Calculated properties

We ran GGA-PBE on rhombohedral Pr2TiAlO6 (R-3) (+1% axial strain along [0001] at fixed cross-section) and found that its highest spin magnetic moment among all atomic sites is 2.137 Bohr magnetons.
We ran GGA-PBEsol on Pb5SSe4 (R-3m) and found that its V/N is 27.8 Å³/atom.
When LiAlO2 (P41212) (-1.6% biaxial strain in the (001) plane) is calculated with GGA-PBEsol, the m_e* is 0.47 mₑ.
We ran GGA-PBEsol on an atomically thin sheet of AlN and found that its VBM depth below vacuum is 5.42 eV.